DFT results

| compound | space group | system | theory | theoretical minimum direct band gap [eV] |
|---|---|---|---|---|
| Mg2ZnO3 | P-3m1, trigonal | uniaxial strain ∥ [0001]: +3%, transverse dimensions constant | GW (G₀W₀@PBE) | 4.567 |
| K3Sb2Cl9 | P321, trigonal | - | PBE0@PBE | 4.038 |